Calculated properties

Within r2SCAN's bands fitted to HSE06's (with spin-orbit coupling), InZnAgSe3 (space group Cm, monoclinic) is found to have a HSE06+SOC band gap of the bands used of 0.90 eV.
Within Boltzmann equation in r2SCAN, with K's mass set to 200, K2ZnS2 (space group Ibam) (temperature: 300, mass of: K, mass: 200.0) is found to have an orientation-averaged phonon thermal conductivity at 300 K from the Boltzmann transport equation using r²SCAN and a modified mass for one element of 1.34 W m⁻¹ K⁻¹, a maximum directional κ_L at 300 K from the r2SCAN phonon Boltzmann transport equation with one element's mass modified of 1.85 W m⁻¹ K⁻¹, a smallest principal component of the lattice thermal conductivity tensor at 300 K from the Boltzmann transport equation with r²SCAN and a modified mass for one element of 0.97 W m⁻¹ K⁻¹, a ratio of maximum to minimum directional lattice thermal conductivity at 300 K from the Boltzmann transport equation with r2SCAN and an altered atomic mass for one element of 1.92, an isotopically pure average lattice thermal conductivity at 300 K (r2SCAN, BTE, one element's mass changed) of 1.36 W m⁻¹ K⁻¹ and a mean phonon Γ/ω at 300 K (r2SCAN BTE, atomic mass of one species altered) of 3.63 %.
Bi3Au10Ca2 (space group R3m, rhombohedral) was studied in r2SCAN+rVV10, where its magnetic moment per atom equals 0.00 μB/atom.
InRbTe2 (space group I4/mcm, tetragonal) was studied in r2SCAN+rVV10, where its calculated energy band gap equals 1.40 eV.
Within r2SCAN meta-GGA, Ga4GeSb2Se (space group I-4, tetragonal) is found to have a G of 35 GPa and a Young's modulus of 87 GPa.
cubic strontium metagermanate was studied in PBE0, where its E_f equals -2.28 eV atom⁻¹.
Within HSE06 hybrid DFT, Cd2MgTe3 (space group Cc, monoclinic) is found to have a maximum directional lattice thermal conductivity κ_lat at T = 300 K (BTE with HSE06 force constants) of 4.88 W m⁻¹ K⁻¹.
Within r2SCAN+rVV10, the (100) surface of MgHg4S5 (space group I-4) is found to have an ionization energy of 5.93 eV.
Within HSE06, on the structure from r2SCANh, wurtzite zinc monoxide is found to have a HSE06 electronic dielectric constant of 3.73. Experiment gives ZnO (P63mc) an electronic permittivity of 3.75 (wurtzite).
SrCaPb (space group Pnma) was studied in Boltzmann equation in the hybrid HSE06, where its off-diagonal share of the lattice thermal conductivity at 300 K in an HSE06 BTE calculation equals 5.00 %, its κ_L,max/κ_L,min at 300 K (HSE06, BTE) equals 1.14, its smallest eigenvalue of κ_lat (HSE06, phonon BTE, T = 300 K) equals 1.26 W m⁻¹ K⁻¹, its mean frequency-normalised phonon linewidth at 300 K from HSE06 Boltzmann transport equals 1.60 % and its Tr(κ_ph)/3 at 300 K at the HSE06 level equals 1.33 W m⁻¹ K⁻¹.
Within HSE06 hybrid DFT, LiYSiO4 (space group P21/c) is found to have a calculated smallest direct band-gap energy E_g,dir of 6.97 eV and a bandgap calculated with spin–orbit coupling (SOC) of 6.97 eV.
Within r2SCAN+rVV10, the (3 0 1) facet of Sn4S5 (space group I4/m, tetragonal) is found to have a vacuum work function of 4.64 eV.